[PET-OMat-S (machine-learned potential)] Al₂In₂NP₃ (No. 156), neutral vacant N site, 32-atom cell, from the pure elements: formation enthalpy = 0.6 eV
[hybrid DFT (HSE06)] MnCuRbS₂ (No. 119): computed bandgap = 2.4 eV
[rVV10] ordered GaTe₀.₅Se₀.₅ (No. 12), 2D form, 2 layers: E_vac − E_VBM = 5.3 eV
[r²SCAN+D3(BJ)-ATM+SOC] stannite InZn₂CuS₄ (No. 121), (100) surface, 13.6 Å film: E_vac − E_VBM = 5.2 eV
[rVV10] NbOCl₂Br (No. 5), neutral vacant O site, 30-atom cell (remark: doubtful: the result may have an error that comes from the set-up or the analysis): mean outward displacement of first-shell atoms from the defect site = 0.340 Å
[r²SCAN+D3(BJ)] YScN2 (Pmm2), Sb substituting for N (site 6 of 8), 1 in 16 (remark: doubtful: it includes the strain energy of another functional's geometry): substitution energy E_sub = 7.9 eV
[TM] ordered CdSe₀.₅Te₀.₅ (No. 8), Bi substituting for Se (site 4 of 4), 1 in 8: cell spin magnetic moment = 1 μ_B, highest spin magnetic moment among all atomic sites = 0.288 μ_B
[HISS] SnFeMn₂ (No. 216), (110) surface, 6.3 Å film: work function = 4.2 eV